First-principles data

NaBiTi2O6 (P4mm, No. 99), biaxially strained by +1% in the (001) plane / PW91 (remark: doubtful) / directional harmonic mean hole mass ⟨1/m_h*⟩⁻¹: 1.557 m0
Ti3GeO8 (Cm), -1.5% biaxial strain in the (100) plane / revPBE (remark: doubtful) / directional harmonic mean hole mass ⟨1/m_h*⟩⁻¹: 2.537 m0
BaSr2MgGe2O8 (P-3m1, No. 164), (0001) in-plane biaxial strain of -4.5%, no out-of-plane cell relaxation / PBE (remark: doubtful) / directional harmonic mean hole mass ⟨1/m_h*⟩⁻¹: 1.446 m0 / ΔE vs. the undeformed cell: 42.13 meV atom⁻¹
Na2Be3S4 (P-6m2, No. 187) / PBE (remark: doubtful) / directional harmonic mean hole mass ⟨1/m_h*⟩⁻¹: 0.740 m0 / Voigt–Reuss–Hill shear modulus: 20.95 GPa / polycrystalline Young's modulus (Hill): 53.36 GPa / elastic modulus C11: 125.5 GPa / elastic modulus C12: 37.90 GPa / elastic modulus C13: 11.84 GPa
wurtzite BN / PBE / directional harmonic mean hole mass ⟨1/m_h*⟩⁻¹: 0.691 m0
Ca6Sb3Br2Cl (P31m, No. 157) / r²SCAN (remark: doubtful) / directional harmonic mean hole mass ⟨1/m_h*⟩⁻¹: 0.832 m0
α-Si3N4, biaxially strained by +2.4% in the (0001) plane / LDA (remark: doubtful) / directional harmonic mean hole mass ⟨1/m_h*⟩⁻¹: 1.242 m0
SrPbZrTiO6 (Pmm2, No. 25), [001] axis strained by +3%, remaining dimensions unchanged / PBE / directional harmonic mean hole mass ⟨1/m_h*⟩⁻¹: 0.599 m0 / ΔE vs. the undeformed cell: 2.434 meV atom⁻¹ / longitudinal stress in uniaxial tension (+) or compression (−): 1.963 GPa
GeSc4Te7 (P-3m1, No. 164) / rev-vdW-DF2 / directional harmonic mean hole mass ⟨1/m_h*⟩⁻¹: 0.370 m0
BaPbTi2O6 (Pmm2), -3% biaxial strain in the (001) plane / PBEsol (remark: doubtful) / directional harmonic mean hole mass ⟨1/m_h*⟩⁻¹: 1.361 m0
InGaO3 (R32, No. 155), biaxially strained by +0.5% in the (0001) plane / PBEsol (remark: doubtful) / directional harmonic mean hole mass ⟨1/m_h*⟩⁻¹: 2.333 m0
SnSe (Cmcm, No. 63), uniaxial [100] strain of -1.5% / rVV10 / directional harmonic mean hole mass ⟨1/m_h*⟩⁻¹: 0.118 m0 / ΔE vs. the undeformed cell: 1.150 meV atom⁻¹ / longitudinal stress in uniaxial tension (+) or compression (−): -0.859 GPa [measured: unstrained SnSe (orthorhombic, Pnma): hole mass 0.15 m_e (density-of-states)]
KAgBrI (R3m) / PBE+D3(BJ) / directional harmonic mean hole mass ⟨1/m_h*⟩⁻¹: 0.847 m0
HfZrO4 (Pc, No. 7), biaxially strained by +1% in the (010) plane / PBE / directional harmonic mean hole mass ⟨1/m_h*⟩⁻¹: 1.807 m0
zinc-blende BP / TASK / directional harmonic mean hole mass ⟨1/m_h*⟩⁻¹: 0.230 m0
SnGeO4 (Cmmm, No. 65), biaxially strained by -1.5% in the (010) plane / WC / directional harmonic mean hole mass ⟨1/m_h*⟩⁻¹: 1.386 m0
TlGaAl2Sb4 (P-4m2, No. 115) / r²SCAN (remark: doubtful: the gap is so narrow that the bands may be inverted) / directional harmonic mean hole mass ⟨1/m_h*⟩⁻¹: 0.068 m0
HfZrTi2O8 (Pm), +3% uniaxial strain along [010], other dimensions held / PBEsol (remark: doubtful) / directional harmonic mean hole mass ⟨1/m_h*⟩⁻¹: 2.117 m0
CdHgZn3S5 (R3m, No. 160) / WC / directional harmonic mean hole mass ⟨1/m_h*⟩⁻¹: 0.355 m0
PbCdTe2 (P3m1) / PBE / directional harmonic mean hole mass ⟨1/m_h*⟩⁻¹: 0.523 m0
LuTaO4 (Imm2, No. 44) / r²SCAN (remark: doubtful) / directional harmonic mean hole mass ⟨1/m_h*⟩⁻¹: 1.303 m0
YSc2Ga3N6 (C2) / PBEsol / directional harmonic mean hole mass ⟨1/m_h*⟩⁻¹: 0.422 m0
Mg5CdO6 (C2/m), +0.75% biaxial strain in the (001) plane / PBE / directional harmonic mean hole mass ⟨1/m_h*⟩⁻¹: 1.320 m0
GaAlSb2 (Cm), +6.75% shear strain between [100] and [010] / vdW-DF-cx (remark: doubtful: the gap is so narrow that the bands may be inverted) / directional harmonic mean hole mass ⟨1/m_h*⟩⁻¹: 0.062 m0
Sn3S4Se2, sheet, +0.5% equibiaxial in-plane strain / GLLB-SC / directional harmonic mean hole mass ⟨1/m_h*⟩⁻¹: 0.526 m0
β-Ge3N4 (P6_3/m, No. 176) / LDA / directional harmonic mean hole mass ⟨1/m_h*⟩⁻¹: 5.284 m0
Al7As4Sb3 (R3m), -0.5% biaxial strain in the (0001) plane / optB88-vdW / directional harmonic mean hole mass ⟨1/m_h*⟩⁻¹: 0.253 m0
Tl2SnPbI6 (P4/m, No. 83) / optB88-vdW / directional harmonic mean hole mass ⟨1/m_h*⟩⁻¹: 0.207 m0
Ca2WTeO8 (I-4) / r²SCAN (remark: doubtful) / directional harmonic mean hole mass ⟨1/m_h*⟩⁻¹: 2.932 m0
Hf2ZrGeSi2N8 (C2, No. 5), uniaxial [010] strain of -1% / PBEsol (remark: doubtful) / directional harmonic mean hole mass ⟨1/m_h*⟩⁻¹: 1.321 m0
Ga4Al2P3As3 (P3m1, No. 156), uniaxial [11-20] strain of -0.5% / LDA / directional harmonic mean hole mass ⟨1/m_h*⟩⁻¹: 0.207 m0
K2NaCl3 (I4/mmm, No. 139), biaxially strained by -1% in the (001) plane / WC / directional harmonic mean hole mass ⟨1/m_h*⟩⁻¹: 1.856 m0